Calculated properties

At the transition-state theory on optB88-vdW//r2SCAN+rVV10 level, hexamethyldisilazane adsorbed on Mo (110), bare (10 Pa gas pressure, 1.12 nm² cell) (remark: not checked against measurements) shows a log10 of the fractional coverage of physisorbed or chemisorbed intact molecules in equilibrium with the gas at 250 °C, not counting reactions of -6.5.

At the transition-state theory on r2SCAN+rVV10 level, tris(acetylacetonato)ruthenium adsorbed on a full inhibitor layer of acetic acid (bound by AcOH + NH2* → C2H3O2* + NH3; 4.3 per nm²) on amorphous Si3N4 with surface densities of 4.3 NH2 and 4.3 NH per nm² (10 Pa gas pressure, 1.16 nm² cell) (remark: not checked against measurements; crowded by its periodic images; one patch of a glass that a learned potential made; the slab has a lower form; with estimated vibrations) shows a log10 of the fractional coverage of physisorbed or chemisorbed intact molecules in equilibrium with the gas at 250 °C, not counting reactions of -6.9.

At the transition-state theory on HSE06-D3(BJ)//r2SCAN+rVV10 level, MoCl5 adsorbed on a full inhibitor layer of acetylacetone (enol) (bound by Hacac + OH* → C5H7O2* + H2O; 3.6 per nm²), less one molecule per cell, on non-crystalline Al2O3 with 7.2 surface OH groups per square nanometer (10 Pa gas pressure, 1.11 nm² cell) (remark: not checked against measurements; a better pose may have been missed; one patch of a glass that a learned potential made; the adsorbed precursor has a lower state, perhaps behind a barrier; the slab has a lower form; with estimated vibrations) shows a log10 of the fractional coverage of physisorbed or chemisorbed intact molecules in equilibrium with the gas at 400 °C, not counting reactions of -8.0.

At the transition-state theory on HSE06-D3(BJ)//r2SCAN+rVV10 level, HfCl4 adsorbed on a full inhibitor layer of butanethiol (bound by BuSH + OH* → C4H9S* + H2O; 5.6 per nm²), less one molecule per cell, on Cu2O(100) with 5.6 bridging OH per nm² (a model of copper's native oxide) (1.43 nm² cell, gas at 10 Pa) (remark: not checked against measurements; with estimated vibrations) shows a log10 of the fractional coverage of physisorbed or chemisorbed intact molecules in equilibrium with the gas at 250 °C, not counting reactions of -8.8.

According to transition-state theory on rev-vdW-DF2//r2SCAN+rVV10, MoF6 adsorbed on a full inhibitor layer of bis(dimethylamino)dimethylsilane (bound by SiMe2(NMe2)2 + H* → SiC4H12N* + C2H7N; 2.1 per nm²), less one molecule per cell, on non-crystalline SiO2 with 4.1 surface OH groups per square nanometer (10 Pa gas pressure, 1.45 nm² cell) (remark: not checked against measurements; its electronic state is in doubt; one patch of a glass that a learned potential made; the reference layer relaxed to a lower form; the slab has a lower form; with estimated vibrations) has a log10 of the fractional coverage of physisorbed or chemisorbed intact molecules in equilibrium with the gas at 400 °C, not counting reactions of -9.2.

According to transition-state theory on optB88-vdW//r2SCAN+rVV10, pentakis(dimethylamido)tantalum adsorbed on a full inhibitor layer of bis(dimethylamino)dimethylsilane (bound by SiMe2(NMe2)2 → SiC6H17N2* + ½ H2; 1.9 per nm²), less one molecule per cell, on Ru (0001), bare (10 Pa gas pressure, 1.57 nm² cell) (remark: not checked against measurements; with estimated vibrations) has a log10 of the fractional coverage of physisorbed or chemisorbed intact molecules in equilibrium with the gas at 250 °C, not counting reactions of -3.1.

According to transition-state theory on optB88-vdW//r2SCAN+rVV10, (2,4-dimethylpentadienyl)(ethylcyclopentadienyl)ruthenium adsorbed on a full inhibitor layer of acetic acid (bound by AcOH → C2H3O2* + ½ H2; 5.6 per nm²) on clean TiN (100) facet (10 Pa gas pressure, 1.78 nm² cell) (remark: not checked against measurements; its electronic state is in doubt; with estimated vibrations) has a log10 of the fractional coverage of physisorbed or chemisorbed intact molecules in equilibrium with the gas at 250 °C, not counting reactions of -8.6.

At the transition-state theory on r2SCAN+rVV10 level, bis(ethylcyclopentadienyl)ruthenium adsorbed on a full inhibitor layer of butanethiol (bound by BuSH + OH* → C4H9S* + H2O; 3.1 per nm²), less one molecule per cell, on non-crystalline Ta2O5 with 4.7 surface OH groups per square nanometer (10 Pa gas pressure, 1.27 nm² cell) (remark: not checked against measurements; one patch of a glass that a learned potential made; the slab has a lower form; with estimated vibrations) shows a log10 of the fractional coverage of physisorbed or chemisorbed intact molecules in equilibrium with the gas at 250 °C, not counting reactions of -2.0.

At the transition-state theory on r2SCAN+rVV10 level, MoO2Cl2 adsorbed on a full inhibitor layer of ethanol (bound by EtOH → C2H5O* + ½ H2; 5.4 per nm²) on Co (0001), bare (10 Pa gas pressure, 1.47 nm² cell) (remark: not checked against measurements; it binds more strongly between the inhibitors; rates may be too high at low temperature; the adsorbed precursor is ionized, so this holds only at about one per cell; with estimated vibrations) shows a log10 of the fractional coverage of physisorbed or chemisorbed intact molecules in equilibrium with the gas at 400 °C, not counting reactions of -7.2.

At the transition-state theory on rev-vdW-DF2//r2SCAN+rVV10 level, MoO2Cl2 adsorbed on a full inhibitor layer of butylphosphonic acid (bound by BuPO3H2 + H* → PC4H10O3* + H2; 5.1 per nm²), less one molecule per cell, on Si(100)-(2×1) with H-Si-Si-H surface dimers (one H per dimer atom) (10 Pa gas pressure, 1.18 nm² cell) (remark: not checked against measurements; with estimated vibrations) shows a log10 of the fractional coverage of physisorbed or chemisorbed intact molecules in equilibrium with the gas at 400 °C, not counting reactions of -8.8.

According to transition-state theory on r2SCAN+rVV10, tetrakis(dimethylamido)hafnium adsorbed on a full inhibitor layer of pyrrole (bound by pyrrole + OH* → C4H4N* + H2O; 3.3 per nm²), less one molecule per cell, on non-crystalline HfO2 with 6.7 surface OH groups per square nanometer (10 Pa gas pressure, 1.19 nm² cell) (remark: not checked against measurements; one patch of a glass that a learned potential made; with estimated vibrations) has a log10 of the fractional coverage of physisorbed or chemisorbed intact molecules in equilibrium with the gas at 250 °C, not counting reactions of -4.6.

According to transition-state theory on HSE06-D3(BJ)//r2SCAN+rVV10, pyridine adsorbed on amorphous MoO3 surface bearing 4.1 OH groups per square nanometer, a model of the native oxide on Mo metal (10 Pa gas pressure, 1.46 nm² cell) (remark: not checked against measurements; one patch of a glass that a learned potential made) has a log10 of the fractional coverage of physisorbed or chemisorbed intact molecules in equilibrium with the gas at 250 °C, not counting reactions of -5.2.

According to transition-state theory on rev-vdW-DF2//r2SCAN+rVV10, bis(2,4-dimethylpentadienyl)ruthenium adsorbed on bare cubic TaN(100), distorted (10 Pa gas pressure, 1.54 nm² cell) (remark: not checked against measurements; includes a rearrangement of the surface; its electronic state is in doubt; the adsorbed molecule has a nearly broken bond; the ideal slab's distortion is peculiar to this cell) has a log10 of the fractional coverage of physisorbed or chemisorbed intact molecules in equilibrium with the gas at 250 °C, not counting reactions of 0.0.

According to transition-state theory on r2SCAN+rVV10, H2O adsorbed on a full inhibitor layer of benzaldehyde (bound by benzaldehyde → C7H5O* + ½ H2; 2.0 per nm²) on W (110), bare (10 Pa gas pressure, 1.48 nm² cell) (remark: this method missed its lab check on layers' densities and losses; includes a rearrangement of the surface) has a log10 of the fractional coverage of physisorbed or chemisorbed intact molecules in equilibrium with the gas at 250 °C, not counting reactions of -7.3.

According to transition-state theory on rev-vdW-DF2//r2SCAN+rVV10, bis(cyclopentadienyl)cobalt adsorbed on a full inhibitor layer of acetic acid (bound by AcOH → C2H3O2* + ½ H2; 6.7 per nm²), less one molecule per cell, on Cu (111), bare (10 Pa gas pressure, 1.48 nm² cell) (remark: not checked against measurements; with estimated vibrations) has a log10 of the fractional coverage of physisorbed or chemisorbed intact molecules in equilibrium with the gas at 250 °C, not counting reactions of -6.6.